Calculated properties

With r2SCAN+rVV10, we obtain for NdCsS$_{2}$ (R$\bar{3}$m) a ΔH$_{f}$ of -2.13 eV/atom.
Experiment gives SnTe (cubic, Fm-3m) a formation enthalpy of -61.1 kJ/mol. With r2SCAN+rVV10, we obtain for SnTe (Pnma) a ΔH$_{f}$ of -0.28 eV/atom.
Calculations on V$_{2}$TaC$_{2}$ (P$\bar{3}$m1) (nonmagnetic calculation) with DFT (r2SCAN) yield a ΔH$_{f}$ of -0.55 eV/atom.
Calculations on Zn$_{2}$CdMg$_{2}$Se$_{5}$ (Imm2) with r2SCANh yield a ΔH$_{f}$ of -1.11 eV/atom.
With DFT (r2SCAN), we obtain for Ta$_{27}$N$_{28}$ (P$\bar{6}$m2) (nonmagnetic calculation) a ΔH$_{f}$ of -1.18 eV/atom.
With DFT (PBEsol), we obtain for MoTi$_{7}$Ca$_{32}$N$_{32}$ (P1) a ΔH$_{f}$ of -1.22 eV/atom.
With r2SCAN+rVV10, we obtain for Nb$_{4}$Rh$_{2}$PdTe$_{12}$ (C2/m) a ΔH$_{f}$ of -0.54 eV/atom.
With r2SCAN+rVV10, we obtain for Cs5Hg19 (I4/m) a ΔH$_{f}$ of -0.24 eV/atom.
Calculations on Bi$_{15}$Ba$_{8}$PO$_{48}$ (P312) with HSEsol yield a ΔH$_{f}$ of -1.44 eV/atom.
With DFT (r2SCAN), we obtain for Cu$_{3}$AsSeS$_{3}$ (Cm) a ΔH$_{f}$ of -0.26 eV/atom.
With DFT (r2SCAN), we obtain for Ge$_{64}$F (P$\bar{4}$3m) (nonmagnetic calculation) a ΔH$_{f}$ of -0.03 eV/atom.
Experiment gives CoTe2 (Pnnm) a formation enthalpy of -19.5 kcal/mol (measured at 603-723 K, corrected to 298 K with estimated heat capacity change, emf cell). Calculations on orthorhombic cobalt ditelluride with DFT (r2SCAN) yield a ΔH$_{f}$ of -0.17 eV/atom.
With r2SCAN+rVV10, we obtain for MgBe4Te5 (I-4m2) a ΔH$_{f}$ of -0.54 eV/atom.
With DFT (r2SCAN), we obtain for In$_{2}$Sc$_{5}$O$_{2}$ (Imma) a ΔH$_{f}$ of -1.69 eV/atom.
Calculations on BiInTe (P-3m1) with r2SCAN+rVV10 yield a ΔH$_{f}$ of -0.27 eV/atom.
With DFT (r2SCAN), we obtain for ScHf3N4 (C2/m) a ΔH$_{f}$ of -2.01 eV/atom.